{"compound": "AgAlSeSO8", "space_group": "C2/m, No. 12", "system": "C2/m order with 0% unlike pairs", "method": "DFT (PBEsol)", "energy relative to the Cm order [meV/atom]": 2.482}
{"compound": "AgCd2AlSe4", "space_group": "P1, No. 1", "system": "P1 order with 50% unlike pairs", "method": "HSE06 hybrid DFT", "energy relative to the Cm order [meV/atom]": 0.612}
{"compound": "Ni2Pd2Au3In2", "space_group": "P-1, No. 2", "system": "P-1 order with 57% unlike pairs", "method": "r²SCAN+rVV10", "remark": "doubtful: it includes the strain energy of another functional's geometry", "energy relative to the Cm order [meV/atom]": -4.924}
{"compound": "LiCu2TaSeS3", "space_group": "Ima2, No. 46", "method": "HSE06 hybrid DFT", "energy relative to the Cm order [meV/atom]": 1.397}
{"compound": "InGaAl2N3P", "space_group": "Imm2, No. 44", "method": "PET-OMat-S (machine-learned potential)", "energy relative to the Cm order [meV/atom]": 6.001}
{"compound": "Ag3AuSb4Te4", "space_group": "P-1, No. 2", "system": "P-1 order with 33% unlike pairs", "method": "HSE06 hybrid DFT", "remark": "doubtful: it includes the strain energy of another functional's geometry", "energy relative to the Cm order [meV/atom]": 1.316}
{"compound": "ordered Mo0.25W0.75Rh2", "space_group": "P-1, No. 2", "method": "HSE06 hybrid DFT", "remark": "doubtful: it includes the strain energy of another functional's geometry", "energy relative to the Cm order [meV/atom]": 0.071}
{"compound": "AuZnInSe3", "space_group": "Cm, No. 8", "system": "P1 order with 57% unlike pairs", "method": "r²SCAN0", "remark": "doubtful: it includes the strain energy of another functional's geometry", "energy relative to the Cm order [meV/atom]": -18.87}
{"compound": "AlGa3TeSeS2", "space_group": "P1", "system": "P1 order with 0% unlike pairs", "method": "HSE06+D3", "energy relative to the Cm order [meV/atom]": 26.09}
{"compound": "Mg2Cd2ZnS5", "space_group": "P1, No. 1", "system": "P1 order with 50% unlike pairs", "method": "sX-LDA", "remark": "doubtful: it includes the strain energy of another functional's geometry", "energy relative to the Cm order [meV/atom]": 1.745}
{"compound": "ordered GaTe0.25S0.75", "space_group": "C2/m, No. 12", "system": "P1 order with 44% unlike pairs", "method": "SevenNet-0+D3(BJ) (machine-learned potential)", "energy relative to the Cm order [meV/atom]": -12.47}
{"compound": "Pt3AgAu", "space_group": "P1, No. 1", "method": "DFT-LDA", "remark": "doubtful: it includes the strain energy of another functional's geometry", "energy relative to the Cm order [meV/atom]": -0.352}
{"compound": "ordered Mg0.5Hg0.5Se", "space_group": "Cm, No. 8", "method": "PBEsol+D3(BJ)", "remark": "doubtful: it includes the strain energy of another functional's geometry", "energy relative to the Cm order [meV/atom]": 0.440}
{"compound": "Pt10NiPd", "space_group": "C2/m", "method": "r2SCAN meta-GGA", "remark": "doubtful: the cells may differ in a second way, such as a distortion that only some of them made, so their differences needn't come from the stated change", "energy relative to the Cm order [meV/atom]": -6.680}
{"compound": "Mg2Y2Rh4SnSi3", "space_group": "P-1, No. 2", "system": "P-1 order with 42% unlike pairs", "method": "vdW-DF2", "remark": "doubtful: it includes the strain energy of another functional's geometry", "energy relative to the Cm order [meV/atom]": -5.749}
{"compound": "PtPdSe3S", "space_group": "P-1, No. 2", "system": "P-1 order with 42% unlike pairs", "method": "DFT-LDA", "remark": "doubtful: it includes the strain energy of another functional's geometry", "energy relative to the Cm order [meV/atom]": 4.682}
{"compound": "ordered Hf0.25Zr0.75Si2", "space_group": "Pm, No. 6", "method": "HSE06 hybrid DFT", "remark": "doubtful: it includes the strain energy of another functional's geometry", "energy relative to the Cm order [meV/atom]": 0.127}
{"compound": "ZrTeSe", "space_group": "P1, No. 1", "system": "P1 order with 58% unlike pairs", "method": "BLYP", "remark": "doubtful: it includes the strain energy of another functional's geometry", "energy relative to the Cm order [meV/atom]": -29.10}
{"compound": "InAl4AsPSb3", "space_group": "P1, No. 1", "system": "P1 order with 60% unlike pairs", "method": "PET-OMAD-S+D3(BJ) (machine-learned potential)", "energy relative to the Cm order [meV/atom]": 0.184}
{"compound": "K2SrZn2Se3S", "space_group": "P-1", "method": "r²SCANh", "remark": "doubtful: it includes the strain energy of another functional's geometry", "energy relative to the Cm order [meV/atom]": -10.59}
{"compound": "ordered SiS0.5Se1.5", "space_group": "C2/m, No. 12", "system": "C2/m order with 0% unlike pairs", "method": "PET-MAD-S 1.6+D3(BJ) (machine-learned potential)", "energy relative to the Cm order [meV/atom]": -1.223}
{"compound": "FeCo3Pd", "space_group": "P-1, No. 2", "system": "P-1 order with 75% unlike pairs", "method": "r2SCAN meta-GGA", "remark": "doubtful: it includes the strain energy of another functional's geometry", "energy relative to the Cm order [meV/atom]": -24.40}
{"compound": "Ga2Te2ClBr", "space_group": "P-1, No. 2", "system": "P-1 order with 100% unlike pairs", "method": "HSE06+D3(BJ)", "remark": "doubtful: it includes the strain energy of another functional's geometry", "energy relative to the Cm order [meV/atom]": -0.439}
{"compound": "BaAg2SiS3Se", "space_group": "Cmc21, No. 36", "method": "vdW-DF-C09", "remark": "doubtful: it includes the strain energy of another functional's geometry", "energy relative to the Cm order [meV/atom]": -0.816}
{"compound": "TaV3B4", "space_group": "Pm, No. 6", "method": "SevenNet-l3i5 (machine-learned potential)", "energy relative to the Cm order [meV/atom]": -18.24}
{"compound": "SrLaO4", "space_group": "C2/m, No. 12", "system": "C2/m order with 64% unlike pairs", "method": "SevenNet-l3i5 (machine-learned potential)", "energy relative to the Cm order [meV/atom]": -9.354}
{"compound": "Li2HgSiSe3Te", "space_group": "Cc, No. 9", "method": "HSE06 hybrid DFT", "remark": "doubtful: it includes the strain energy of another functional's geometry", "energy relative to the Cm order [meV/atom]": -3.571}
{"compound": "In2AlGa3Se6", "space_group": "P-1, No. 2", "system": "P-1 order with 20% unlike pairs", "method": "MACE-MPA-0 (machine-learned potential)", "remark": "doubtful: it includes the strain energy of another functional's geometry", "energy relative to the Cm order [meV/atom]": 3.004}
{"compound": "NbMoWPt2Si6", "space_group": "P1, No. 1", "system": "P1 order with 100% unlike pairs", "method": "HSE06 hybrid DFT", "remark": "doubtful: it includes the strain energy of another functional's geometry", "energy relative to the Cm order [meV/atom]": 0.058}
{"compound": "GaAlBSb3", "space_group": "Cm, No. 8", "system": "P1 order with 57% unlike pairs", "method": "HSE06 hybrid DFT", "energy relative to the Cm order [meV/atom]": 27.78}
{"compound": "ordered SiS1.5Se0.5", "space_group": "P-1, No. 2", "system": "P-1 order with 50% unlike pairs", "method": "DFT-LDA", "remark": "doubtful: it includes the strain energy of another functional's geometry", "energy relative to the Cm order [meV/atom]": -0.418}
{"compound": "Ag2HgSnS3Se", "space_group": "Pm, No. 6", "method": "LC-ωPBE", "remark": "doubtful: it includes the strain energy of another functional's geometry", "energy relative to the Cm order [meV/atom]": 180.6}